trigonal Na4Ti5O12(10-11) surface; r²SCAN+rVV10 (remark: perhaps lowered by a distortion); surface energy: 1.1 J/m²
Cs4VCl6 (R-3c); r²SCAN+rVV10; formation energy: -2.2 eV per atom
tristrontium aluminate (P1); DFT (r2SCAN); formation energy: -3.2 eV per atom; vs expt.: Sr3Al2O6 (Pa-3): formation enthalpy -3544.7 kJ/mol (298 K)
NaBiTe2 (R-3m), neutral vacant tellurium site (Va_Te); r²SCAN+rVV10; change of the net moment by a vacancy: 0.00 μB
Ni2Ga2Si (P-3m1); DFT (r2SCAN); formation energy: -0.4 eV per atom
KYSiS4 (P21), gap: HSE06, wavelength: 589, thickness: 500; r²SCAN with independent particles and HSE06's gap, at long wavelengths; long-wave refractive index by independent particles: 2.12; long-wave birefringence by independent particles: 0.083
CdAlAsSe (Pca21); DFT (r2SCAN); volume: 25 Å³ per atom
Ni3RhSi8(111) surface (Pm-3m); RPBE; adsorption energy of H by RPBE: -0.02 eV